Calculated properties

- chlorine incorporated in place of oxygen in an amorphous InGaZnO$_{4}$ network quenched at 3 kelvin per picosecond, O site, original bond lengths Zn–O 2.02 Å, In–O 2.07 Å, Zn–O 2.10 Å, In–O 2.12 Å, E$_{F}$ at the CBM, referenced to ½Cl$_{2}$ and ½O$_{2}$: HISS (remark: a learned potential made the glass; not checked against measurements; one site in one model; the ion has left its site, so it's more like an interstitial near a neutral vacancy; includes a lasting rearrangement of the glass) defect formation energy, q = -1 3.20 eV
- Ru(0001) surface with an adatom, reaction RuCl2(CO)* + CO(g) → RuCl2(CO)2* at the added Ru atom (originally bonded to 3 Ru), 1.57 nm² surface cell: r2SCAN+rVV10 (remark: not checked against measurements; a state may be metastable; its electronic state is in doubt) ligand uptake energy (negative = exothermic) -2.31 eV
- interstitial molecular H$_{2}$ in amorphous In-Ga-Zn-O with In:Ga:Zn of 1:1:4, mean of void-adjacent sites: HSE (remark: a learned potential made the glass; not checked against measurements) lowest activation energy E$_{a}$ for single-step conversion of H$_{2}$ to an M–H/OH pair at net charge 0 0.40 eV, lowest single-hop diffusion barrier for H$_{2}$ (q = 0) 0.87 eV
- gaseous BF3(OMe2), name: (dimethyl ether)trifluoroboron: ωB97X-D3(BJ) B Hirshfeld charge 0.26 e, q$_{Hirshfeld}$ per F atom -0.20 e, Hirshfeld charge on the dimethyl ether ligand 0.35 e
- In-Ga-Zn oxide (amorphous, 1:3:2 metal atomic ratio), Ga atom (bonded to 4 O; 3.31 Å from the defect) at an O vacancy holding one H (charge -1; as H on metal; the missing O was bonded to 2 In and 1 Ga; nearest metals In at 1.4 Å, In at 1.8 Å, Ga at 2.3 Å, Zn at 3.4 Å and Zn at 3.4 Å): LAK on r2SCAN geometries (remark: such values missed their lab check; a learned potential made the glass; metals trap two of the electrons, and in HSE06 such forms are almost never as stable as charge +1) ⁷¹Ga quadrupole coupling constant (C_Q) 17.7 MHz
- the gas-phase dissociation Si(SiH3)F2 → SiF2 + SiH3: PBE0-D3(BJ)//ωB97X-D3(BJ) (remark: not checked against measurements) bond dissociation energy D_0 1.37 eV
- gaseous FeCpH(CO)⁻, doublet, anion of: carbonyl(cyclopentadienyl)hydridoiron: ωB97X-D3(BJ) Fe Hirshfeld charge -0.10 e, Hirshfeld (stockholder) charge of coordinated cyclopentadienyl -0.40 e, Hirshfeld atomic charge of the terminal H on the Fe centre -0.16 e, charge on the carbonyl ligand from Hirshfeld population analysis -0.33 e, Hirshfeld spin on Fe 1.13, Hirshfeld spin on Cp 0.02
- bare monoclinic HfO2(-111), C atom (bonded to 3 H and N; C-N 1.49 Å) of intact adsorbed SiMe3(NMe2), coverage 0.76 per nm²: HSE06 ΔSCF on r2SCAN+rVV10 geometries (remark: its lab check passed, but had no case like this) E$_{B}$(C 1s) (adsorbate-free surface E$_{vac}$ = 0, calibrated to one experimental line) 290.79 eV